{"compound": "gaseous Se(tBu)Cl", "system": "name: (tert-butyl)chloroselenium", "method": "ωB97X-D3(BJ)", "central atom–ligand distance d(Se–C) [Å]": 1.964, "r(Se-Cl) [Å]": 2.160, "carbon–selenium–chlorine angle [degrees]": 100}
{"compound": "gaseous SeEt2", "system": "name: diethylselenium", "method": "ωB97X-D3(BJ)", "central atom–ligand distance d(Se–C) [Å]": 1.944, "C-Se-C bond angle [degrees]": 99}